First-principles data

Q: What does PBEsol+DMFT give for MnPt2Ni4 (space group C2/m)?
A: The largest lasting moment of a d shell in the paramagnet is 3.653 μB and the largest instantaneous moment of a d shell is 3.799 μB.